{"formula": "Na2Ca(O2)2", "sg": "P21/c", "xc": "DFT (r2SCAN)", "depth of the self-trapped hole's level [eV]": 2.77, "hole self-trapping energy [eV]": 1.25}
{"formula": "(NH4)2Cd(NH3)2(C2O4)Cl2", "sg": "P-1", "xc": "r2SCAN+rVV10", "depth of the self-trapped hole's level [eV]": 3.60, "hole self-trapping energy [eV]": 1.01}
{"formula": "MgCl2·2H2O", "sg": "#12", "xc": "r2SCAN+rVV10", "depth of the self-trapped hole's level [eV]": 2.88, "hole self-trapping energy [eV]": 0.96}
{"formula": "KHTe2O6F2", "sg": "#1", "xc": "r2SCAN+rVV10", "depth of the self-trapped hole's level [eV]": 2.16, "hole self-trapping energy [eV]": 1.08}
{"formula": "KLiCuPO4", "sg": "P1", "xc": "DFT (r2SCAN)", "depth of the self-trapped hole's level [eV]": 2.87, "hole self-trapping energy [eV]": 1.53}
{"formula": "HfSnO4", "sg": "Cmmm", "xc": "DFT (r2SCAN)", "depth of the self-trapped hole's level [eV]": 1.39, "hole self-trapping energy [eV]": 0.29, "depth of the level of a hole self-trapped on O [eV]": 1.39}
{"formula": "(N2O)(CF4)2(PF5)5", "sg": "#160", "xc": "r2SCAN+rVV10", "depth of the self-trapped hole's level [eV]": 1.88, "hole self-trapping energy [eV]": 0.60}
{"formula": "Na3ScCl6", "sg": "#148", "xc": "r2SCAN+rVV10", "depth of the self-trapped hole's level [eV]": 3.11, "hole self-trapping energy [eV]": 1.25}
{"formula": "InAs3O9", "sg": "P-1", "xc": "DFT (r2SCAN)", "depth of the self-trapped hole's level [eV]": 2.44, "hole self-trapping energy [eV]": 1.03}
{"formula": "Rb2PtH4", "sg": "#136", "xc": "DFT (r2SCAN)", "depth of the self-trapped hole's level [eV]": 2.21, "hole self-trapping energy [eV]": 0.78}
{"formula": "LiZn2BS4", "sg": "#62", "xc": "DFT (r2SCAN)", "depth of the self-trapped hole's level [eV]": 0.78, "hole self-trapping energy [eV]": 0.23}
{"formula": "Na5NdO4", "sg": "#71", "xc": "DFT (r2SCAN)", "depth of the self-trapped hole's level [eV]": 1.77, "hole self-trapping energy [eV]": 0.67}
{"formula": "Na23AuSi12O36", "sg": "#1", "xc": "DFT (r2SCAN)", "depth of the self-trapped hole's level [eV]": 2.28, "hole self-trapping energy [eV]": 1.05}
{"formula": "Sc3O4F", "sg": "#12", "xc": "DFT (r2SCAN)", "depth of the self-trapped hole's level [eV]": 1.94, "hole self-trapping energy [eV]": 0.73}
{"formula": "NaMgAlH6", "sg": "#163", "xc": "DFT (r2SCAN)", "depth of the self-trapped hole's level [eV]": 2.00, "hole self-trapping energy [eV]": 0.63}
{"formula": "rhombohedral AlF3", "xc": "DFT (r2SCAN)", "depth of the self-trapped hole's level [eV]": 4.07, "hole self-trapping energy [eV]": 1.62}